| Formula | Case | Method | Remark | Segregation energy relative to the equivalent site in bulk Al3Sc (negative if bound), most stable site [eV] |
|---|---|---|---|---|
| Cl substituting for Sc at the Σ11 (113)[1-10] symmetric tilt grain boundary in L12 Al3Sc | 0.9 solute atoms per nm² | DFT-PBEsol | not checked against measurements | -1.45 |